Simulation summary

A surface Hf atom (bonded to 4 O and 2 F, and to Cl of the adsorbate; 1.0 Å below the adsorbate-free surface's top heavy atom; Hf-O 2.02 to 2.24 Å, Hf-F 2.08 to 2.11 Å, Hf-adsorbate Cl 2.75 Å) beside intact adsorbed AlCl3 on HfO₂(001) (monoclinic, fluorinated, bridging F: 7.6 nm⁻²) (at a coverage of 0.95/nm²) was studied in r²SCAN on r²SCAN+rVV10 geometries (remark: one of several forms of this termination; the surface is metastable, as it has a lower form), where its Bader charge of Hf (ground state) equals 2.68 e and its Bader charge of Hf (with the core hole, counting its charge) equals 2.82 e. The etch step (*O)3SiF + H2O(g) → (*O)2SiF(OH) + *OH (H2O breaking the Si-O back bond) on a-SiO₂ (4.1 F/nm²) (1.45 nm² slab cell, reaction at the Si with starting bonds of 1.56 Å to F and 1.61, 1.62 and 1.64 Å to O, of which the 1.62 Å one is cleaved) was studied in RPBE//r²SCAN+rVV10 (remark: not checked against measurements; one patch of a glass that a learned potential made; one site of one small amorphous model; the surface is metastable, as it has a lower form), where its adsorption energy before reaction (negative if bound) equals 0.25 eV and its reaction energy (from the separated reactants to the product) equals -0.86 eV. Within rev-vdW-DF2, HCOOH* → HCO* + OH* on ruthenium(0001) with a preadsorbed cymene layer of 0.6 molecules per nm² (1.59 nm² cell, cymene: p-cymene) (remark: not checked against measurements; an adsorbed state may be short-lived) is found to have a reaction energy (each species adsorbed separately) of -0.46 eV. Within PBEsol ΔSCF on HSE06 geometries, a Si atom (bonded to 4 O at 1.60 to 1.64 Å; 7.4 Å from the defect's centre; 1.5 Å into the amorphous SiO2 from the other interface) at interstitial H (charge +1; 5.7 Å into the amorphous SiO2 from the interface) in a stack of a-HfO₂ on a-SiO₂ (remark: atoms' shifts narrowly missed their lab check; one small model of the interface; the frozen core made Si's shifts 12% too large in test molecules) is found to have a core-level Si 2p binding-energy shift (relative to the mean line inside the amorphous SiO2 without the defect) of 0.03 eV, an initial-state part of the Si 2p shift (relative to the mean line inside the amorphous SiO2 without the defect) of 0.20 eV and a final-state (screening) part of the Si 2p shift (relative to the mean line inside the amorphous SiO2 without the defect) of -0.17 eV. Within HSE06 ΔSCF on r²SCAN+rVV10 geometries, an O atom (in C4H10AlO4; bonded to 2 O) of the adsorbed product of the step O-AlMe(OiPr)* + O3 → O-AlMe(OCMe2-OOOH)* (earlier: AlMe2(OiPr) monomer binds at O-H and loses Me as CH4) on hydroxylated α-Al₂O₃(0001) surface with 15.3 bridging OH groups per nm² (at a coverage of 0.73/nm²) (remark: not checked against measurements; the product may have lower forms; less sure, as electrons probably drifted into a level that the hole pulls down) is found to have a core-level O 1s binding-energy shift (relative to O bonded to 2 O in gaseous O3) of -8.46 eV. Within RPBE//r²SCAN+rVV10, the reaction Ga(acac)* + Cl* + Hacac(g) → Ga(acac)2* + HCl(g) at a top Ga atom (originally bonded to 3 N and 2 Cl) on GaN(0001) at θ(Cl) = 0.75 ML with respect to top-layer Ga (A = 1.05 nm² per surface cell) (remark: not checked against measurements; a state may be metastable; the polar slab has an unscreened field) is found to have a reaction energy of the ligand's uptake of 2.27 eV. Within LAK on r²SCAN geometries, GaAlAs₂ (P-4m2) doped with selenium to 3.4×10²⁰ cm⁻³ (1.56% of the arsenic sites) (atomically ordered alloy, neutral dopants on a regular lattice, r2SCAN cell of the dopant-free crystal, SOC off) (remark: not checked against measurements; the sampled k-points may miss some valleys) is found to have a Fermi level above the conduction band edge of 0.309 eV. Within RPBE//r²SCAN+rVV10, the etch step *Al + *NH2 + HCl(g) → *Al-Cl + NH3(g) (HCl turning NH2 into NH3; once the site has reacted with 1 HCl) on AlN(101̄0) passivated with a single OH on every outermost Al and a single H on every outermost N (0.93 nm² slab model) (remark: not checked against measurements; the surface is metastable, as it has a lower form) is found to have an adsorption energy before reaction (negative if bound) of -0.01 eV. The Li–Li complex (LiMg–LiMg) in MgO (charge -1, spin 1/2, about C2v symmetry, nucleus: O with 4 Mg at 2.09 to 2.13 Å and 2 Li at 2.33 to 2.34 Å, with the most spin) was studied in r²SCAN on HSE06 geometries (remark: HSE06, which gave the structure, may spread the hole too far), where its quadrupole coupling eQVzz/h of ¹⁷O equals -10.4 MHz and its net spin on the atom (in its Voronoi cell) equals 0.542 electrons. Within ωB97X-D3(BJ), Mo(C₆H₆)(CO)₂ + CH₄ → MoH(C₆H₆)(CH₃)(CO)₂ (gas phase, oxidative addition) is found to have a Hirshfeld charge on the Mo in the first reactant of 0.32 e, a C-H distance (reacting bond in the second reactant) of 1.10 Å, a C-H Mayer bond order (reacting bond in the second reactant) of 1.00 and a Hirshfeld charge on the C in the second reactant of -0.17 e. Within LAK on r²SCAN geometries, an O atom (bonded to 1 In and 2 Ga; 3.35 Å from the defect) at interstitial H (charge -1; as H on metal; nearest metals Ga at 1.6 Å, Zn at 2.7 Å, Ga at 3.1 Å, Ga at 3.2 Å and Zn at 3.3 Å) in amorphous In-Ga-Zn oxide (In:Ga:Zn = 1:4:1) (remark: such values missed their lab check; a learned potential made the glass; usually not the lowest form at this charge) is found to have a quadrupole coupling C_Q of ¹⁷O of 4.07 MHz. Within rev-vdW-DF2, the surface step chd* → cyclo[CH₂CHCHCHCHCH]* + H* on the Rh(111) surface carrying 3.0 preadsorbed CH₂CHCH₂ per nm² (1.01 nm² cell, chd: 1,3-cyclohexadiene) (remark: this method missed its lab check on clean surfaces' barriers; the barrier may be too high, as the path starts above the reactants' lowest state; the layer rearranges into a higher form than its reference, and a lower one may exist; any barrier to entering the layer is left out) is found to have an energy of the transition state relative to the gas-phase reactant of -0.96 eV. Within r²SCAN, the S–Si complex (SC–SiC) in 4H-SiC (4H stacking, defect charge 0, C site with 4×Si at 1.88 to 1.90 Å plus C site with 4×Si at 1.89 Å) (remark: such values missed their lab check) is found to have an initial-state C 1s binding-energy shift from the perfect crystal (one atom 4.5 Å from the defect's centre, the higher in value of 2 sorts there) of 0.24 eV and an initial-state C 1s binding-energy shift from the perfect crystal (one atom 4.7 Å from the defect's centre) of 0.01 eV. Within PBEsol on rescaled r²SCAN geometries, He trapped at a vacancy of Al in AuAl2 (Fm-3m) (He next to 7 Al and 6 Au, including the vacancy's formation, He taken from He gas, removed Al referred to the pure element) (remark: not checked against measurements; a site further from the vacancy may bind it more) is found to have a solution energy (without zero-point energy) of 2.87 eV and a solution energy (with zero-point energy from r2SCAN) of 2.95 eV. Within RPBE//r²SCAN+rVV10, the etch step (*Ge)2GeBr2 + HCl(g) → (*Ge)GeBr2Cl + *GeH (HCl breaking the Ge-Ge back bond; once the site has reacted with 1 Br2) on Br-terminated Ge(100)-(2×1) (one Br per dimer atom) (1.28 nm² slab model) (remark: not checked against measurements; includes the strain of a crowded layer; one ligand starts as a bridge to another atom; other bonds change too) is found to have a reaction energy (from the separated reactants to the product) of 0.50 eV. Ag at the Zr position (AgZr) in monoclinic ZrO₂ (net spin moment: 0 μB for charge +1, 1 μB for charge 0) was studied in HISS (remark: the same atoms are lower as another defect; the spin is unsure; one charge is never the lowest (negative U)), where its mass-weighted displacement ΔQ between the charge states (+1/0) equals 4.24 amu^½ Å and its largest displacement of an atom between the charge states (+1/0) equals 0.72 Å. Within RPBE//rev-vdW-DF2, CH3OH adsorbed on Mo(110) precovered with 6.2 O per nm² (1.12 nm² cell) (remark: the same calculation in rev-vdW-DF2 missed its lab check on clean surfaces) is found to have an adsorption energy (negative if bound) of -0.21 eV and a change in adsorption energy from the clean surface (positive if weaker) of 0.06 eV. Within DD-PBE0 on HSE06 geometries, Pt on Si's site next to S on Si's site in diamond cubic Si (Fd-3m) (charge +1, spin 1/2, about C1 symmetry) is found to have a net spin on all the Pt atoms of 0.22 electrons, a net spin on all the S atoms of 0.02 electrons and a net spin on all the Si atoms of 0.75 electrons. the reaction Ir(MeCp)(cod)* + O* → Ir(cyclo[C(CH2)CHCHCHCH])(cod)* + OH* on Ir(111) precovered with 5.0 O per nm² (1.61 nm² cell, cod: 1,5-cyclooctadiene) was studied in harmonic transition-state theory on RPBE//rev-vdW-DF2 (remark: may be too fast, as any rise to the separated fragments isn't counted), where its log10 of the forward rate constant in s⁻¹ (200 °C, per site at unit coverages) equals -0.6, its log10 of the forward rate constant in s⁻¹ (300 °C, per site at unit coverages) equals 1.7 and its log10 of the forward rate constant in s⁻¹ (400 °C, per site at unit coverages) equals 3.4. The band of the Ga-O stretch of O bonded to Ga and Si (mixed with the antisymmetric Si-O stretch of O bonded to Ga and Si; the higher in wavenumber of 2 such; one mode per cell) at the reacting site after the step O-H* + O-SiMe2(NMe2)* → (O)2SiMe2* + HNMe2 (earlier: SiMe2(NMe2)2 binds at O-H and loses NMe2 as HNMe2) on a-InGaZnO₄ (6.9 OH/nm²) (A_cell = 1.2 nm²) was studied in GGA-PBEsol (remark: not checked against measurements; one small patch, and a learned potential made the glass; the product may have lower forms), where its infrared intensity (per cell, field normal to the surface) equals 3.4 km/mol. Within r²SCAN, an O atom (bonded to 2 In and 2 Zn; 3.37 Å from the defect) at interstitial H (charge +1; as a hydroxyl; nearest metals Zn at 2.3 Å, In at 2.6 Å, In at 2.7 Å, In at 2.7 Å and In at 2.8 Å) in amorphous In-Zn-O with In:Zn = 2:1 (remark: not checked against measurements; a learned potential made the glass; the structure isn't a minimum in HSE06; without the cell's charged background, about 0.2 eV higher per unit of positive charge; with the core hole its sign may differ) is found to have an initial-state O 1s binding-energy shift (relative to its element's mean in the defect-free film) of 0.08 eV and an initial-state O 1s binding-energy shift (relative to the same atom without the defect) of 0.09 eV. Within transition-state theory with Eckart tunneling on r²SCAN-D4//ωB97X-D3(BJ), the gas-phase protolysis Sn(N(CH3)2)4 + CH3OH → Sn(N(CH3)2)3(CH3O) + HN(CH3)2 (remark: the same calculation in ωB97M-V missed its lab check on rates; overstated, as the saddle lies below the reactants) is found to have a log10 of the rate constant in cm³ molecule⁻¹ s⁻¹ (100 °C, high-pressure limit) of -12.1, a log10 of the rate constant in cm³ molecule⁻¹ s⁻¹ (200 °C, high-pressure limit) of -12.5, a log10 of the rate constant in cm³ molecule⁻¹ s⁻¹ (300 °C, high-pressure limit) of -12.7 and a log10 of the rate constant in cm³ molecule⁻¹ s⁻¹ (400 °C, high-pressure limit) of -12.9.